* Ti<sub>4</sub>IrCo (space group P4/mmm), +3.6% shear, axes [100] and [001]: DFT (r2SCAN) density of states within about 0.2 eV of the Fermi level 0.548 states/eV per atom, spin polarisation near the Fermi level 4.15 %